Computed values

bare (100) face of Si with tilted dimers in p(2×2) periodicity, one impact of a neutral 5 eV Cl atom, incident along the normal, on a line that passes 1.79 Å from Si at the top and 0.84 Å from Si 1.4 Å below the top, slab at 0 K by r²SCAN (remark: not checked against measurements; one trajectory, not a mean) -> lasting energy change (of the relaxed slab holding the Cl and whatever left it, at rest, over the untouched slab and the free projectile) -3.92 eV
fluorinated (1̄11) facet of m-HfO₂ carrying 18.3 F per nm², one impact of a neutral 35 eV Ar atom, incident along the normal, aimed at a point 0.1 Å from the middle of the widest gap between the top atoms, on a line that passes 1.73 Å from F 1.0 Å above the top and 1.85 Å from F 0.3 Å above the top, slab at 0 K by RPBE on r²SCAN geometries (remark: not checked against measurements; one trajectory, not a mean; too near zero to tell its sign) -> total-energy difference, final state (relaxed slab, departed species at rest) minus initial state (undisturbed slab, free projectile) -0.09 eV